Calculated properties

Crystal; Symmetry; Case; Functional; Volume [Å³/atom]
Hf2ZrTaSe8; P2/m; +1% [010] uniaxial strain; PBE+D3(BJ); 23.4